First-principles data

HSE06 hybrid DFT gives Mn6Co3MgO16 (P3m1) (remark: not the ground state; doubtful: it includes the strain energy of another functional's geometry) a mixing energy relative to Mg2Mn3O8 and Co2Mn3O8 in the P63mc structure of -51.82 meV per atom.